Formula	Symmetry	Functional	EFG tensor eigenvalue V_zz for Na [×10²¹ V/m²]	Electric field gradient asymmetry η at the sodium nucleus	abs(C_Q) for Na [MHz]	Frequency of the uppermost Na NQR line [MHz]	EFG tensor eigenvalue V_zz for Mn [×10²¹ V/m²]	Electric field gradient asymmetry η at the manganese nucleus
rhombohedral MnAg₂NaBr₆	R3, #146	r²SCAN+U+rVV10	0.10	0.03	0.254	0.127	0.07	0.35